Q: What does transition-state theory on optB88-vdW//r2SCAN+rVV10 (no better than guessing on published processes) give for the initial uptake of RuO4 after the inhibitor acetic acid (100 Pa; a full layer wherever it stays) on bare Cu(111) against SiOCH (modelled by methylated amorphous SiO$_{2}$ with 2.8 Si-CH$_{3}$ and 1.4 OH per nm²) (p$_{precursor}$ = 10 Pa) (remark: r2SCAN+rVV10 missed its lab check on sticking probabilities; first steps on ideal surfaces, not a film's selectivity; one patch of a glass that a learned potential made; the limits are for a further step that takes 1 s or no time; the slab may have a lower form; this approach missed its lab check on selectivity; uptake on Cu(111) is rough; uptake on SiOCH may be too low)?
A: The lower bound on the base-10 logarithm of the uptake rate on Cu(111) relative to SiOCH at 150 °C is 4.2, the lower bound on the base-10 logarithm of the uptake rate on Cu(111) relative to SiOCH at 250 °C is 1.6, the lower bound on the base-10 logarithm of the uptake rate on Cu(111) relative to SiOCH at 350 °C is -1.4, the upper limit of the common logarithm of the uptake rate on Cu(111) divided by that on SiOCH, 150 °C is 11.1, the upper limit of the common logarithm of the uptake rate on Cu(111) divided by that on SiOCH, 250 °C is 10.2 and the upper limit of the common logarithm of the uptake rate on Cu(111) divided by that on SiOCH, 350 °C is 10.8.